Simulation summary

Task: estimate the HSE06 result for tetragonal YTiNbIr₂ in No. 119.
Answer: incompressibility 173 GPa

Task: estimate the M06 result for bismuthinite (bismuth sulfide) ([001] axis strained uniaxially by -3%).
Answer: theoretical minimum vertical band gap 2.740 eV
In the lab, Bi2S3 (Pnma) shows a smallest direct gap of 1.7 eV (electrodeposited film).

Q: What does LAK give for orthorhombic NiAgCuAl in No. 47?
A: The density of states N(E) averaged over approximately EF ± 0.2 eV is 0.410 states/eV per atom and the Fermi-surface average of vF is 6.082 10⁵ m/s.

Q: What does HSE06 give for MgSnF6 in Fm-3m?
A: The theoretical energy gap is 7.5 eV.